r2SCAN run on a-InGaZnO4 at a low density of 4.75 g/cm³, Ga atom (bonded to 4 O; 3.81 Å from the defect) at interstitial H (charge -1; as a hydroxyl; nearest metals Zn at 2.4 Å, In at 2.7 Å, In at 2.8 Å, Zn at 2.9 Å and In at 2.9 Å) (remark: not checked against measurements; a learned potential made the glass; metals trap two of the electrons, and in HSE06 such forms are almost never as stable as charge +1; includes a lasting rearrangement of the glass; without the cell's charged background, about 0.2 eV higher per unit of positive charge; with the core hole its sign may differ) finished: initial-state ΔBE(Ga 1s) vs. the Ga mean in the defect-free film = -0.18 eV, initial-state contribution to the Ga 1s binding energy shift, referenced to the same atom with no defect present = -0.29 eV
rev-vdW-DF2 run on BCl3(ads) → BCl2(ads) + Cl(ads) on the Mo(111) surface (remark: this method missed its lab check) finished: activation energy from the adsorbed reactant = 0.05 eV, transition-state energy relative to the gas-phase reactant = -2.53 eV
r2SCAN on HSE06 geometries run on indium phosphide (InP), indium vacancy (V_In), charge 0, spin 1/2, about Cs symmetry, nucleus: In with 4 P at 2.55 to 2.56 Å, 4.33 Å from the atom with the most spin (remark: a lower, rearranged state exists; the state is in doubt; the isotropic part lacks core polarization; in a test radical the isotropic part was over 25% off the all-electron value) finished: ¹¹⁵In isotropic hyperfine constant = 152 MHz, ¹¹⁵In anisotropic HF coupling A_aniso (A∥ = A_iso + 2A_aniso) = 6.08 MHz
PBE0-D3(BJ)//ωB97X-D3(BJ) run on gas-phase ion-pair formation e⁻ + Zn(EtCp)2 → Zn(EtCp)⁺ + EtCp⁻ + e⁻ (remark: not checked against measurements) finished: thermochemical threshold E_th(0 K) = 8.21 eV
r2SCAN run on single Si vacancy in the near-interface region of Si4O5N2 on (001)-oriented Si, on the Si side, 8.9 Å from interface 2, site with 4 Si nearest neighbors, Fermi level at the Si valence band maximum, Si reservoir (remark: one site in one model; not checked against measurements) finished: formation energy, charge state +2 = 4.28 eV
PBEsol on r2SCAN+rVV10 geometries run on rutile TiO2 with 2 Ga for Ti and 1 O vacancy in 8 formula units, lowest arrangement found, (001) film at -2% biaxial strain, space group Cm, the ideal rutile cell's axes a ≤ b (remark: not checked against measurements) finished: average gallium Born charge along a = 3.24 e, site-averaged b-axis Born effective charge of gallium = 3.24 e, avg. Ga Born effective charge (BEC, cc component) = 4.00 e, average titanium Born charge along a = 5.98 e, site-averaged b-axis Born effective charge of titanium = 5.98 e, avg. Ti Born effective charge (BEC, cc component) = 6.64 e
LDA on r2SCAN+rVV10 geometries run on Mo(110)/w-Al0.67Sc0.33N(0001)/Mo(110) capacitor in short circuit, 8 cation planes thick, ordered alloy with zigzag chains of the rarer cation, bcc Mo strained to fit the film, abrupt single-domain model, with 1 N added for each outermost cation at its top interface, polarized toward the top interface (remark: not checked against measurements) finished: out-of-plane electric field E_film (negative if opposed to the polarization P) = 5.0 MV/cm
PW6B95-D3(BJ)//ωB97X-D3(BJ) run on gas-phase reaction Al(CH3CH(CH3)O)(CH3)2 + SiH(OSiH3)3 → Al(Si(OSiH3)3)(CH3CH(CH3)O)(CH3) + CH4, second reactant: a molecular model of a hydride; surface modeled: silica (remark: not checked against measurements; another of the model's groups binds in the highest saddle, which may lie too low) finished: singlet TS enthalpy relative to isolated reactants (T = 298 K) = 123.6 kJ/mol
r2SCAN-D4//ωB97X-D3(BJ) run on gaseous AlMeEt, name: ethyl(methyl)aluminium finished: adiabatic ionization energy = 6.21 eV
PBE0-D3(BJ)//ωB97X-D3(BJ) run on e + HfHCl → H + HfCl+ + 2e (dissociative ionization, gas phase) (remark: not checked against measurements) finished: thermochemical threshold E_th(0 K) = 9.78 eV
ωB97M-V//r2SCAN+rVV10 run on amorphous SiO2 with 4.1 OH per nm², etch step (*O)2Si(OH)2 + HF(g) → (*O)2SiF(OH) + H2O(g) (HF replacing OH, with a neighbouring group of the surface as the proton's relay), at a site where one Si atom starts bonded to O at 1.60, O at 1.63, O at 1.64, O at 1.64 Å, 1.45 nm² cell (remark: not checked against measurements; one patch of a glass that a learned potential made; one site of one small amorphous model; the surface is metastable, as it has a lower form) finished: reactant adsorption energy before reaction (negative means binding) = -0.70 eV, energy of reaction between the separated reactants and the separated products = -0.08 eV, most favorable ΔE_r among the sites examined, with reactants and products both at infinite separation = -0.29 eV, ΔE from separated reactants to adsorbed products, prior to desorption = -0.36 eV
CCSD(T)//PBE0-D3(BJ) run on gas-phase reaction Si(NHiPr)(NMe2)3 → SiH(NMe2)3 + HN=CMe2 (remark: not checked against measurements) finished: heat of reaction at 298 K (ΔH, negative if exothermic) = 149.1 kJ/mol
scalar-relativistic Hartree-Fock run on isolated neutral Zr–Nb diatomic system, lowest-energy spin-unrestricted solution found (remark: unlike r2SCAN's) finished: 2M_S at R = 0.35 Å = 3, 2M_S at R = 1.6 Å = 3
rev-vdW-DF2 run on XeF2 on p(2×2)-O/Ru(0001), 0.25 ML O in hcp hollows, coverage 0.99 per nm², reacted: split into Xe (on Ru) and 2 × F (on Ru), 2 Xe-F bonds opened finished: shortest bond from adsorbate F to surface Ru = 1.94 Å
r2SCAN+rVV10 run on wurtzite-type AlN with indium substituted on 16.7% of the cation sites, (0001) layer, +3% biaxial strain, one quasi-random Al40In8N48 structure, lowest polarization-inversion path found with no constraint on the path, 48 formula units finished: transition-state volume per cation = 23.29 Å^3, transition-state c/a ratio = 1.542, computed band-gap energy (at the transition state) = 2.83 eV
scalar-relativistic PBE0 run on isolated neutral Ga–Tl diatomic system, lowest-energy electronic solution found, vs. two non-interacting atoms (remark: not checked against measurements; lacks spin-orbit coupling, which matters here) finished: pair potential V(r) at r = 1.1 Å = 133.2 eV, pair potential V(r) at r = 1.2 Å = 84.22 eV, pair potential V(r) at r = 1.3 Å = 53.71 eV, pair potential V(r) at r = 1.4 Å = 34.43 eV, pair potential V(r) at r = 1.5 Å = 22.06 eV, pair potential V(r) at r = 1.6 Å = 14.02 eV
B2GP-PLYP-D3(BJ)//ωB97X-D3(BJ) run on gas-phase dissociative electron attachment e⁻ + SiH3(SiMe3) → SiH2(SiMe3) + H⁻ (remark: not checked against measurements) finished: thermochemical threshold E_th(0 K) = 3.15 eV
PBEsol ΔSCF on r2SCAN+rVV10 geometries run on clean W(110), C atom (in C4H12N2Sn; bonded to 3 H and N; one of 4 alike) of reacted Sn(NMe2)4 (split into C4H12N2Sn (on W) and 2 × C2H6N (on W)), surface coverage 0.88 nm⁻² (remark: not checked against measurements; other products may be lower; the hole is probably overscreened in this small cell; a charge-transfer final state, so the main line may lie higher) finished: C 1s binding energy shift with respect to C bound to 3 H and one N in gas-phase TDMASn after adding the work function of the adsorbate-free surface = 0.05 eV
r2SCAN+rVV10 run on polar Pca2₁ phase of ZrO2 with 3.12 cat.% Sr and compensating vacancies on 1.56% of O sites, film orientation (001), biaxial strain -3%, one Zr31SrO63 SQS, switching path: uniform, via tetragonal finished: mean distance moved by the anions relative to the cations = 0.554 Å, effective anion charge averaged over the switching path = -2.08 e
r2SCAN+rVV10 run on Ga and Lu co-doped wurtzite AlN (16.7% and 16.7% of cation sites, respectively), zero external stress, random alloy modelled by one Al32Ga8Lu8N48 SQS finished: ECN(Al) = 4.0, average bond length of Al = 1.905 Å, ECN(Ga) = 4.0, average bond length of Ga = 1.960 Å, ECN(Lu) = 4.0, average bond length of Lu = 2.145 Å
r2SCAN on r2SCAN+rVV10 geometries run on Hf2Si2O5N2 glass, reaction Hf-O + HF → Hf-F + H-O of one molecule with one Hf-O bond, at the bond site of the lowest-energy saddle point identified (remark: barely checked against measurements; a learned potential made the glass; probably about 0.2 eV too low, to judge by coupled cluster on molecules; the search is unsure in glasses with a metal; the molecule may have easier ways to react; the attacked bond doesn't fully break) finished: transition-state energy above the molecule's lowest state beside the bond = 0.11 eV
PBE0-D3(BJ)//ωB97X-D3(BJ) run on e + PHBr → Br + PH+ + 2e (dissociative ionization, gas phase) (remark: not checked against measurements) finished: thermochemical threshold E_th(0 K) = 13.07 eV
B2GP-PLYP-D3(BJ)//ωB97X-D3(BJ) run on the gas-phase dissociation GeMe3(CH2tBu) → GeMe2(CH2tBu) + CH3 (remark: not checked against measurements) finished: BDE(0 K) = 3.33 eV
r2SCAN run on V_O in a-In-Ga-Zn-O (In:Ga:Zn = 5:1:3), 168-atom cell, configuration 6 (remark: a learned potential made the glass; not checked against measurements) finished: E_mean over all locally relaxed O sites − E_min (lowest found), charge state +2 = 1.31 eV, standard deviation of the energy over all O sites at charge +2, each only locally relaxed = 0.52 eV
B2GP-PLYP-D3(BJ)//ωB97X-D3(BJ) run on gaseous Co(EtCp)2, name: bis(ethylcyclopentadienyl)cobalt (remark: the double hybrid and the other functionals disagree) finished: IP_vert = 4.43 eV
ωB97M-V//ωB97X-D3(BJ) run on gas-phase ion-pair formation e⁻ + InMe(NEtMe) → In(NEtMe)⁺ + CH3⁻ + e⁻ (remark: not checked against measurements) finished: thermochemical threshold E_th(0 K) = 7.57 eV
PBE0-D3(BJ) run on gas-phase reaction Hf(OMe)4(NMe3) → Hf(OMe)4 + NMe3 (remark: not checked against measurements) finished: bond-breaking enthalpy at 298 K = 67.7 kJ/mol, reaction entropy at a temperature of 298 K and a pressure of 1 bar = 168 J/(mol K)
HSE06 run on wurtzite AlN with Zn on 8.33% of the cation sites and Hf on 8.33% of the cation sites, stress-free, one quasi-random Al40Zn4Hf4N48 cell, single domain (remark: not checked against measurements) finished: elastic stiffness coefficient c11 (Voigt notation) = 362 GPa, elastic stiffness coefficient c12 (Voigt notation) = 143 GPa, elastic stiffness coefficient c13 (Voigt notation) = 117 GPa, elastic stiffness coefficient c33 (Voigt notation) = 318 GPa, elastic stiffness coefficient c44 (Voigt notation) = 108 GPa
LAK run on RuTiGe (space group Ima2, orthorhombic), crystal structure from r2SCAN, cell edges c, a, b in order of increasing length finished: v_F (Fermi-surface average) = 2.61 ×10⁵ m/s
r2SCAN+rVV10//rev-vdW-DF2 run on elementary step CNH* → CN* + H* at the Al/Ni-terminated (110) surface of NiAl (remark: the same calculation in rev-vdW-DF2 missed its lab check) finished: activation energy from the adsorbed reactant = 0.95 eV
DD-RSH-CAM run on aluminum antimonide (AlSb), chromium substituting for aluminum (Cr_Al) (remark: spin-orbit coupling matters here, and is left out; may be too deep; less sure for a partly filled d or f shell; a charge may not be stable; this method missed its lab check) finished: ε(2-/-) − E_v = 1.57 eV, E_c − ε(2-/-) = 0.22 eV
PBEsol on rescaled r2SCAN geometries (VASP) run on carbon (C) (space group Fd-3m, cubic), In_C at the ISF on the (111) plane, q = -1 (remark: not checked against measurements) finished: segregation energy at the site closest to the fault plane (negative = bound) = -0.955 eV